{"compound": "Sb2TeSe2(0001) surface", "space_group": "R-3m", "system": "terminated by Se over Sb", "method": "r2SCAN+rVV10", "calculated band gap at the surface [eV]": 0.51}
{"compound": "Al4SiC4", "space_group": "P6_3mc", "system": "Al vacancy (V_Al) diffusion, ion charge: 3, path: the easiest", "method": "r2SCAN on a learned potential's paths", "activation energy for migration [eV]": 1.31}
{"compound": "InSbS4(011) surface", "space_group": "P2/m", "system": "terminated by half a layer of Sb over 2 S, from the bulk band edges", "method": "HSE06", "E_vac − E_CBM [eV]": 5.10}
{"compound": "Hg3BeTe4 (mercury beryllium telluride)", "space_group": "I-42m", "system": "point defect V_Te", "method": "HSE06", "(2+/0) charge transition level above the VBM [eV]": 0.47, "(2+/0) charge transition level below the CBM [eV]": 0.40}
{"compound": "SrMgP3O2N5", "space_group": "P2_1/c", "system": "point defect F_O, 4e (0.28, 0.55, 0.45)", "method": "HSE06", "(1+/1-) charge transition level above the VBM [eV]": 2.91, "(1+/1-) charge transition level below the CBM [eV]": 2.70}
{"compound": "ZrNiGa2 intermetallic", "space_group": "I4mm", "system": "(100) surface plane, terminated by ZrNi over 2 Zr", "method": "r2SCAN", "mean of the two principal surface stresses (tension positive) [N/m]": 1.8}
{"compound": "Pt0.25Pd0.75Ge", "space_group": "Pnma", "system": "random alloy", "method": "r2SCAN", "mixing energy [meV/atom]": -8.3, "interaction parameter of mixing Ω_mix [eV per shared site]": -0.088, "density [g/cm^3]": 10.3, "volume in excess of the Vegard's law prediction [%]": 0.1}
{"compound": "PdAuBi2 intermetallic", "space_group": "P-3m1", "system": "(0001) surface plane, terminated by half a layer of Au over Bi", "method": "r2SCAN", "mean of the two principal surface stresses (tension positive) [N/m]": 1.3}
{"compound": "CeRu2B2", "space_group": "Fddd", "system": "(111) surface, ending in Ce over B", "method": "r2SCAN", "mean of the two principal surface stresses (tension positive) [N/m]": 1.7}
{"compound": "3C-SiC", "system": "diffusion of Si-site Ge via Si vacancies, -1 charge state, unpaired electrons: 3", "method": "r2SCAN", "remark": "If the spin changes on the way, to 1 unpaired electrons, the barrier in r2SCAN could be as low as 3.52 eV; If the spin changes on the way, to 1 unpaired electrons, the barrier in HSE06 could be as low as 3.47 eV", "three-dimensional migration energy [eV]": 3.71, "highest solute-jump saddle-point energy Esp [eV]": 3.46}
{"compound": "Sc1.25Gd0.75O3", "space_group": "Ia-3", "system": "random alloy", "method": "r2SCAN", "E_form [eV atom⁻¹]": -3.76}
{"compound": "K3Na(SO4)2", "space_group": "P-3m1", "system": "(11-20) surface, ending in 2 O over K3NaS2O4", "method": "r2SCAN", "vertical relaxation of surface oxygen (negative towards the centre of the slab) [Å]": -0.02}